formula, space group, case, functional, result
wurtzite magnesium selenide, "P6_3mc, #186", +2.4% isotropic strain within the (11-20) plane, r2SCAN, lowest optical phonon at the zone centre (negative if imaginary) 60.10 cm⁻¹; mean lattice thermal conductivity at 300 K 24.72 W/(m K); lattice thermal conductivity across the c axis at 300 K 24.16 W/(m K); lattice thermal conductivity along the c axis at 300 K 25.84 W/(m K); mean lattice thermal conductivity at 300 K with a single isotope of each element 27.32 W/(m K)
As2BaLu2, "I4/mmm, #139", -, PBEsol, lowest optical phonon at the zone centre (negative if imaginary) 50.41 cm⁻¹; resistivity from phonons at 300 K (in the basal plane) 66.19 μΩ cm; resistivity from phonons at 300 K (along c) 56.67 μΩ cm; electron-phonon coupling constant λ 0.460; electrons' mean free path at 300 K 3.466 nm